First-principles data

* Sr3Ag2Ga7 (C2/m, no. 12), point defect V_Ag×, 36-atom supercell, referenced to the pure elements: HSE06 (remark: doubtful: it includes the strain energy of another functional's geometry) ΔEf 0.59 eV
* AgFeS2 (I-42d), neutral S vacancy, 40-atom cell, from the pure elements: r²SCAN+rVV10 (remark: doubtful: it includes the strain energy of another functional's geometry) ΔEf 3.09 eV